First-principles data

Compound & Space group & System & Functional & Remark & Result \\
\hline
rhombohedral Sn2Au2InAg & R3m, #160 & - & HSEsol & - & DOS near EF (about ±0.2 eV) 0.274 states/eV per atom \\
tetragonal Pt3Ta2 & I4/mmm, #139 & - & DFT (PBEsol) & - & lowest q = 0 optical phonon frequency ν_opt (minus sign if imaginary) 67.41 cm^-1 \\
rhombohedral PbGe3 & R3m, #160 & on the lattice of SnGe3 & hybrid DFT (HSE06) & - & DOS near EF (about ±0.2 eV) 0.063 states/eV per atom \\
tetragonal Cu2Sc2Ba3O5S2 & I4/mmm, #139 & -2.25% uniaxial strain along [001], other dimensions held & DFT (r2SCAN) & without LO-TO splitting & highest-frequency Γ mode without LO–TO splitting 733 cm^-1 \\
monoclinic ordered AlP0.5Sb0.5 & C2/m, #12 & - & RPA@r2SCAN & doubtful: it includes the strain energy of another functional's geometry & enthalpy of formation -0.22 eV per atom \\
tetragonal BaLi2Te2 & I4/mmm, #139 & - & MACE-MPA-0 (machine-learned potential) & - & isotropic shear modulus μ (Hill approximation) 15.53 GPa; polycrystalline Young's modulus (Hill) 38.86 GPa; second-order elastic constant C11 62.86 GPa; second-order elastic constant C12 7.94 GPa; second-order elastic constant C13 11.94 GPa; second-order elastic constant C33 46.11 GPa \\
rhombohedral ordered LaIn0.75Ga0.25 & R-3m, #166 & - & PET-OMAD-S (machine-learned potential) & - & enthalpy of formation -0.54 eV per atom \\
rhombohedral InAuPtLa & R3m, #160 & - & DFT (r2SCAN) & - & enthalpy of formation -0.87 eV per atom \\
triclinic NiSr2BaS2O2 & P1, #1 & - & DFT (PBEsol) & - & V/N 22.1 A^3/atom \\
orthorhombic ordered Sn0.5Ge0.5Se2 & Cmmm, #65 & - & DFT (r2SCAN) & - & lowest q = 0 optical phonon frequency ν_opt (minus sign if imaginary) -88.09 cm^-1 \\
α-PtO2 & P63mc, #186 & -1% biaxial strain in the (0001) plane & PET-OMat-S+D3(BJ) (machine-learned potential) & - & V/N 11.9 A^3/atom \\
triclinic V5NbHf2S12 & P1, #1 & +1.2% biaxial strain in the (001) plane & DFT (PBEsol) & without LO-TO splitting & highest-frequency Γ mode without LO–TO splitting 435 cm^-1 \\
hexagonal HfTe & P-6m2, #187 & at 4 GPa & HSE12s & - & DOS near EF (about ±0.2 eV) 0.085 states/eV per atom \\
orthorhombic ordered SrNiSi2.5Ge0.5 & Amm2, #38 & at 2 GPa & DFT (PBEsol) & - & DOS near EF (about ±0.2 eV) 0.299 states/eV per atom \\
Rb2AuCl & Fm-3m & - & HSEsol & - & lowest q = 0 optical phonon frequency ν_opt (minus sign if imaginary) 63.80 cm^-1 \\
tetragonal ordered MgSe0.5Te0.5 & I-42d, #122 & +1.5% biaxial strain in the (100) plane & evGW0@PBEsol & - & theoretical energy gap 3.60 eV \\
monoclinic SrGe4O9 & C2, #5 & - & rigid-ion Morse (force field) & - & isotropic shear modulus μ (Hill approximation) 51.70 GPa; polycrystalline Young's modulus (Hill) 134.2 GPa; Poisson's ratio (Voigt–Reuss–Hill average) 0.297; longitudinal sound velocity vl (polycrystalline) 6.192 km s⁻¹; transverse wave speed cT in a polycrystalline solid 3.324 km s⁻¹; Debye temperature from elastic constants 467.2 K \\
monoclinic MoInO4F & C2/m, #12 & - & hybrid DFT (HSE06) & - & theoretical minimum direct band gap 5.571 eV \\
trigonal SnHf2S2Se4 & P3m1, #156 & +1.5% biaxial strain in the (0001) plane & PET-OMAD-S+D3(BJ) (machine-learned potential) & without LO-TO splitting & highest-frequency Γ mode without LO–TO splitting 322 cm^-1 \\
tetragonal TaTiO4 & I41md, #109 & - & SevenNet-l3i5 (machine-learned potential) & without LO-TO splitting & highest-frequency Γ mode without LO–TO splitting 692 cm^-1 \\
monoclinic SbTe5 & P2/m, #10 & +1% biaxial strain in the (001) plane & optB86b-vdW & - & DOS near EF (about ±0.2 eV) 0.485 states/eV per atom \\
trigonal Zn2AgPd2Ca & P-3m1, #164 & - & DFT (PBEsol) & without LO-TO splitting & highest-frequency Γ mode without LO–TO splitting 208 cm^-1 \\
Sr2Pd & I4/mmm & - & DFT (PBEsol) & - & second-order elastic constant C13 12.16 GPa; second-order elastic constant C33 37.69 GPa; second-order elastic constant C44 10.10 GPa; Poisson's ratio (Voigt–Reuss–Hill average) 0.279; longitudinal sound velocity vl (polycrystalline) 2.966 km s⁻¹; transverse wave speed cT in a polycrystalline solid 1.643 km s⁻¹ \\
trigonal PtHfS3Te & P3m1, #156 & - & HSE06+D3(BJ) & without LO-TO splitting & highest-frequency Γ mode without LO–TO splitting 333 cm^-1 \\
trigonal AgRbSiF6 & P312, #149 & - & DFT (r2SCAN) & - & lowest q = 0 optical phonon frequency ν_opt (minus sign if imaginary) -28.04 cm^-1; average electronic part of the relative permittivity 1.924; n_avg (long-wavelength limit, mean over directions) 1.387; optical anisotropy Δn (ne − no) -0.042 \\
trigonal Co2CdO3 & P3m1, #156 & - & MACE-MPA-0 (machine-learned potential) & not the ground state & second-order elastic constant C44 17.26 GPa; Poisson's ratio (Voigt–Reuss–Hill average) 0.404; longitudinal sound velocity vl (polycrystalline) 5.316 km s⁻¹; transverse wave speed cT in a polycrystalline solid 2.134 km s⁻¹; Debye temperature from elastic constants 301.2 K \\
monoclinic ordered AgGaS1.5Te0.5 & C2, #5 & +0.75% biaxial strain in the (010) plane & revPBE0 & without LO-TO splitting & highest-frequency Γ mode without LO–TO splitting 338 cm^-1 \\
tetragonal Ir2Ti2Eu & I4/mmm, #139 & on the lattice of CaTi2Ir2 & DFT (r2SCAN) & - & net magnetization 1.48 μ_B/atom \\
monoclinic InBPSb & P21/m, #11 & - & DFT (PBEsol) & - & ρ_calc 5.613 g/cc; mean nearest-neighbour distance 2.179 Å; a-axis lattice constant 3.185 Å; cell length b 5.515 Å; unit-cell edge length c 9.506 Å; ∠(a, c) of the conventional cell 99.55 deg \\
triclinic ordered LiCdBr0.5Cl2.5 & P1, #1 & - & r2SCAN+rVV10 & - & V/N 21.9 A^3/atom \\
cubic Cu3Cr & Fm-3m, #225 & - & AM05 & not the ground state & V/N 12.1 A^3/atom \\
monoclinic NbLa2KO6 & C2/m, #12 & +1% biaxial strain in the (001) plane & PET-MAD-S 1.6 (machine-learned potential) & - & lowest q = 0 optical phonon frequency ν_opt (minus sign if imaginary) 88.79 cm^-1 \\